DFT results

optPBE-vdW gives the (100) facet of GaPd2Ba [Pmmn, No. 59] (8.7 Å film) (remark: doubtful: it includes the strain energy of another functional's geometry) a surface formation energy of 0.86 J/m2.
HSE06 hybrid DFT predicts that the (11-20) facet of NiSrF6 [R-3m, No. 166] (7.1 Å film) has a surface formation energy of 0.17 J/m2.
MACE-MPA-0+D3(BJ) (machine-learned potential) gives SbSeO [C2, No. 5] (remark: doubtful: it relaxed to a cell whose proportions differ from the given one's by over 8%; without LO-TO splitting) an ω_max(Γ) of 491 cm⁻¹.
HSE06 hybrid DFT predicts that a neutral F vacancy in CsClF2 [C2/m] (32-atom cell) has a calculated E_LUMO − E_HOMO of 3.341 eV, a net spin magnetisation per cell of 1 Bohr magnetons and a largest local spin magnetic moment μ_spin of 0.472 Bohr magnetons.
PET-OMat-S (machine-learned potential) gives the (110) facet of Ni5Fe4Mn [P4/m, No. 83] (7.8 Å film) a surface formation energy of 2.53 J/m2.
HISS predicts that V3SrO7 [Pmmn, No. 59] has a calculated largest spacing between adjacent energy levels near the Fermi level of 4.893 eV, a calculated E_LUMO − E_HOMO of 4.893 eV and a largest local spin magnetic moment μ_spin of 0.796 Bohr magnetons.
DFT (PBEsol) gives Cd3PbS4 [Cm, No. 8] a m_e* of 0.37 mₑ.
r2SCAN+SOC predicts that a neutral Rh vacancy (site 1 of 4) in Ti2Rh9Cu [P4/mmm] (48-atom cell, from the pure elements) (remark: doubtful: it includes the strain energy of another functional's geometry) has an E_f of 2.02 eV.
HSE06 hybrid DFT gives the (110) facet of Ni4PdPt3 [P4mm, No. 99] (7.6 Å film) (remark: doubtful: the cells may be in different spin or electronic states, so their differences needn't come from the stated change) a net spin moment of 0.73 μ_B/atom.
r2SCAN+D3(BJ) gives InSbO3 [R-3, No. 148] an enthalpy of formation of -1.65 eV atom⁻¹.
HSE06 hybrid DFT predicts that the (100) facet of Al2NiRhLa [P4/nmm, No. 129] (6.4 Å film) (remark: doubtful: it includes the strain energy of another functional's geometry) has a surface formation energy of 1.48 J/m2.
r2SCAN meta-GGA predicts that InIrMg2O6 [R3, No. 146] (remark: not the ground state) has a calculated largest spacing between adjacent energy levels near the Fermi level of 1.897 eV and a calculated E_LUMO − E_HOMO of 0.000 eV.
DFT (PBEsol) predicts that the (010) facet of SnCuScSe2Te [Cmcm, No. 63] (13.4 Å film) has a surface formation energy of 0.17 J/m2.
r2SCAN+SOC predicts that the neutral Au vacancy (site 1 of 7) in CuAu14Ge [Amm2, No. 38] (32-atom cell) has a density of electronic states g(E) within roughly 0.4 eV on either side of the Fermi level of 0.330 states/eV per atom.
r2SCAN meta-GGA predicts that a neutral Al interstitial in Mn2Al3Si2 [Cm] (35-atom cell) has a largest displacement of a host atom of 1.139 Å.
DFT (PBEsol) predicts that Zn4Mg3S7 [Cm, No. 8] has a calculated largest spacing between adjacent energy levels near the Fermi level of 2.490 eV and a calculated E_LUMO − E_HOMO of 2.490 eV.
PET-OMAD-S (machine-learned potential) gives MgWSe4 [P2/c] a Voigt–Reuss–Hill shear modulus of 18.06 GPa, a VRH Young's modulus of 48.82 GPa, a frequency of the highest optical mode at Γ in the computed cell of 264.3 cm⁻¹, a Poisson's ratio ν_H in the Hill approximation of 0.351, a longitudinal sound speed in the polycrystalline material of 3.545 km/s and an isotropic aggregate V_S of 1.697 km/s.
r2SCAN+rVV10 gives the (110) facet of Ni2TaHf3 [Fmm2, No. 42] (4.4 Å film) a density of electronic states g(E) within roughly 0.2 eV on either side of the Fermi level of 1.276 states/eV per atom.
DFT (PBEsol) gives the neutral Ta vacancy (site 2 of 2) in MoWTa2N4 [P3m1, No. 156] (32-atom cell) a density of electronic states g(E) within roughly 0.4 eV on either side of the Fermi level of 0.256 states/eV per atom.
HSE06 hybrid DFT gives a neutral O vacancy (3-fold site) in MgCoCuO4 [Imma] (28-atom cell) a calculated largest spacing between adjacent energy levels near the Fermi level of 1.097 eV, a calculated E_LUMO − E_HOMO of 1.097 eV, a net spin magnetisation per cell of 10 Bohr magnetons and a largest local spin magnetic moment μ_spin of 1.741 Bohr magnetons.
r2SCAN+SOC gives Ba substituting for La in LaPdSi [P213] (25% Ba) (remark: doubtful: the average over energy may be far from the value at the Fermi level itself, and can even change the other way) a density of electronic states g(E) within roughly 0.4 eV on either side of the Fermi level of 0.515 states/eV per atom.
optB86b-vdW gives Au substituting for Pd in PdSrGe3 [I4mm, No. 107] (1 in 5) (remark: doubtful: it includes the strain energy of another functional's geometry) a substitution energy of 0.71 eV.
DFT (PBEsol) gives NiSrSO2 [Cmcm, No. 63] (remark: doubtful: the cell and its end members may not have kept one structure) an enthalpy of mixing ΔH_mix from the P63/mmc end members SrNiO3 and SrNiS3 of 108.6 meV/atom.
DFT-LDA predicts that Cd substituting for Zn (4-fold site) in Ga4Zn3AgY2 [P-4m2, No. 115] (1 in 12) has a density of electronic states g(E) within roughly 0.4 eV on either side of the Fermi level of 0.353 states/eV per atom.